r²SCAN predicts that Pu (P63/mmc) has a Pu 6d orbital occupancy per atom of 2.1, a mean energy of the filled plutonium 6d states measured from the Fermi level of -1.56 eV, a Pu 5f orbital occupancy per atom of 5.3 and a mean energy of the filled plutonium 5f states measured from the Fermi level of -1.04 eV.
r²SCAN gives Zr₅CN₄ (R3̄m, no. 166) a Zr 4d orbital occupancy per atom of 2.5, a mean energy of the filled zirconium 4d states measured from the Fermi level of -4.19 eV, a C 2p orbital occupancy per atom of 3.3, a mean energy of the filled carbon 2p states measured from the Fermi level of -3.46 eV, a N 2p orbital occupancy per atom of 4.2 and a mean energy of the filled nitrogen 2p states measured from the Fermi level of -5.21 eV.
r²SCAN+rVV10 gives Ba₂ZrSe₄ (I4/mmm, no. 139) a Ba 5p orbital occupancy per atom of 6.0, a VBM-referenced center of mass of the occupied Ba 5p partial DOS of -12.75 eV, a Zr 4d orbital occupancy per atom of 2.8, a Se 4p orbital occupancy per atom of 5.0 and a VBM-referenced center of mass of the occupied Se 4p partial DOS of -1.85 eV.
r²SCAN+rVV10 gives C12H20ClN5 (P-1) a C 2p orbital occupancy per atom of 2.8, a VBM-referenced center of mass of the occupied C 2p partial DOS of -4.97 eV, a H 1s orbital occupancy per atom of 0.7, a VBM-referenced center of mass of the occupied H 1s partial DOS of -5.00 eV, a N 2p orbital occupancy per atom of 3.6 and a VBM-referenced center of mass of the occupied N 2p partial DOS of -3.91 eV.
r²SCAN predicts that LaNi₂Al₂ (Fddd, no. 70) has an Al 3p orbital occupancy per atom of 2.3 and a mean energy of the filled aluminum 3p states measured from the Fermi level of -2.81 eV.
r²SCAN+rVV10 predicts that C₂₀H₂₀I₂N₈ (P1̄, no. 2) has a C 2p orbital occupancy per atom of 2.7, a VBM-referenced center of mass of the occupied C 2p partial DOS of -5.20 eV, a H 1s orbital occupancy per atom of 0.6, a VBM-referenced center of mass of the occupied H 1s partial DOS of -5.92 eV, a N 2p orbital occupancy per atom of 3.7 and a VBM-referenced center of mass of the occupied N 2p partial DOS of -4.48 eV.
r²SCAN+U predicts that LaCrUO₆ (P3̄1c, no. 163) has a U 6d orbital occupancy per atom of 1.7, a VBM-referenced center of mass of the occupied U 6d partial DOS of -4.19 eV, a U 5f orbital occupancy per atom of 2.4, a VBM-referenced center of mass of the occupied U 5f partial DOS of -2.56 eV, an O 2p orbital occupancy per atom of 4.7 and a VBM-referenced center of mass of the occupied O 2p partial DOS of -2.99 eV.
r²SCAN predicts that Ce(CO₃)₂ (I4̄2d, no. 122) has an O 2p orbital occupancy per atom of 4.6 and a VBM-referenced center of mass of the occupied O 2p partial DOS of -2.94 eV.
r²SCAN+rVV10 predicts that Au₃TiTe₄ (P4̄3m, no. 215) has a Te 5p orbital occupancy per atom of 4.4 and a mean energy of the filled tellurium 5p states measured from the Fermi level of -2.92 eV.
r²SCAN predicts that CaNiSb (I4₁md, no. 109) has a Ni 3d orbital occupancy per atom of 9.1, a mean energy of the filled nickel 3d states measured from the Fermi level of -1.43 eV, a Sb 5s orbital occupancy per atom of 1.7, a mean energy of the filled antimony 5s states measured from the Fermi level of -9.71 eV, a Sb 5p orbital occupancy per atom of 4.3 and a mean energy of the filled antimony 5p states measured from the Fermi level of -2.93 eV.
r²SCAN gives K₂Lu(CO₃)(PO₄) (P2₁/m, no. 11) a K 3p orbital occupancy per atom of 6.0, a VBM-referenced center of mass of the occupied K 3p partial DOS of -11.66 eV, a Lu 5d orbital occupancy per atom of 1.2, a VBM-referenced center of mass of the occupied Lu 5d partial DOS of -3.73 eV, a Lu 4f orbital occupancy per atom of 14 and a VBM-referenced center of mass of the occupied Lu 4f partial DOS of -2.17 eV.
r²SCAN gives Ag₂In₄Ga (C2/m, no. 12) an Ag 4d orbital occupancy per atom of 9.7, a mean energy of the filled silver 4d states measured from the Fermi level of -5.44 eV, an In 5s orbital occupancy per atom of 1.2, a mean energy of the filled indium 5s states measured from the Fermi level of -5.21 eV, an In 5p orbital occupancy per atom of 1.9 and a mean energy of the filled indium 5p states measured from the Fermi level of -3.32 eV.
r²SCAN gives Ba₃Hf₂O₇ (I4/mmm, no. 139) a Ba 5p orbital occupancy per atom of 5.9, a VBM-referenced center of mass of the occupied Ba 5p partial DOS of -10.59 eV, a Hf 5d orbital occupancy per atom of 1.8, a VBM-referenced center of mass of the occupied Hf 5d partial DOS of -2.62 eV, an O 2p orbital occupancy per atom of 5.2 and a VBM-referenced center of mass of the occupied O 2p partial DOS of -1.52 eV.
r²SCAN+rVV10 gives C₁₅H₁₄BrNO₄ (P1, no. 1) a N 2p orbital occupancy per atom of 3.3, a VBM-referenced center of mass of the occupied N 2p partial DOS of -4.62 eV, a Br 4p orbital occupancy per atom of 5.1 and a VBM-referenced center of mass of the occupied Br 4p partial DOS of -1.65 eV.
r²SCAN+U gives LaMn7O12 (C2/m) a La 5d orbital occupancy per atom of 1.1, a mean energy of the filled lanthanum 5d states measured from the Fermi level of -4.74 eV, a La 4f orbital occupancy per atom of 0.2, a mean energy of the filled lanthanum 4f states measured from the Fermi level of -3.60 eV, a Mn 3d orbital occupancy per atom of 4.9 and a mean energy of the filled manganese 3d states measured from the Fermi level of -4.68 eV.
r²SCAN+U gives SrLaTiO4 (Aem2) a La 5d orbital occupancy per atom of 1.2, a VBM-referenced center of mass of the occupied La 5d partial DOS of -5.24 eV, a La 4f orbital occupancy per atom of 0.2, a VBM-referenced center of mass of the occupied La 4f partial DOS of -4.38 eV, a Ti 3d orbital occupancy per atom of 2.2 and a VBM-referenced center of mass of the occupied Ti 3d partial DOS of -3.85 eV.